digallium pentatelluride (I4/m, tetragonal), (100) facet, Te-terminated, with Te and Ga$_2$Te beneath
functional: r²SCAN+rVV10
change in distance of the outermost Te atoms from the slab midplane on relaxation: -0.09 Å

Cu2MgSiS4 (I-42m), (103) surface, ending in Cu over S, from the bulk band edges
functional: r2SCAN meta-GGA
ionization potential: 5.30 eV